Q: What does r²SCAN+U give for orthorhombic Cl₄CoNO₃Rb₃ [Pnma]?
A: The largest spin moment within a sphere is 2.58 μB and the best other order less best altermagnet is -0.3 meV per magnetic atom.

Q: What does r²SCAN+rVV10 give for monoclinic Li₂NpRb₂Te₄ [C2/m]?
A: The largest spin moment within a sphere is 3.30 μB.

Q: What does r2SCAN give for tetragonal PtVZr₂ [P4/mmm]?
A: The largest spin moment within a sphere is 1.88 μB.

Q: What does r2SCAN give for orthorhombic Co₃NiV₂ [Cmmm]?
A: The largest spin moment within a sphere is 1.23 μB.